Simulation summary

With HSEsol, we obtain for La2Cu2GeGa [P-6m2] a density of states within about 0.2 eV of the Fermi level of 0.460 states/eV per atom.
With HSE06, we obtain for Ti3N2 [R-3c, no. 167] (constrained to the Zr3N2 lattice) a density of states within about 0.2 eV of the Fermi level of 0.403 states/eV per atom.
With LDA, we obtain for TaGe [P-6m2, no. 187] a density of states within about 0.2 eV of the Fermi level of 0.422 states/eV per atom, a mean Fermi velocity of 6.432 10⁵ m/s, a Drude plasma energy (mean over directions) of 5.869 eV, a Drude plasma energy (in the basal plane) of 5.860 eV, a Drude plasma energy (along c) of 5.887 eV and a resistivity times mean free path, ρλ (mean over directions) of 11.24 10⁻¹⁶ Ω m².
Calculations on Ti3MoAl2 [P-3m1, no. 164] with revTPSS yield a density of states within about 0.2 eV of the Fermi level of 0.439 states/eV per atom.